Calculated properties

* m-ZrO2, pair made of Cl on the O site and an O-site vacancy (ClO–VO), charge 0, spin 1/2, on the O site with 3 Zr at a mean 2.09 Å and the O site with 3 Zr at a mean 2.09 Å, about C1 symmetry, nucleus: Zr with 7 O at 2.06 to 2.25 Å, 3.36 Å from the atom with the most spin: HSE06 (remark: not checked against measurements) quadrupole coupling eQVzz/h of ⁹¹Zr -27.4 MHz, field-gradient asymmetry η 0.60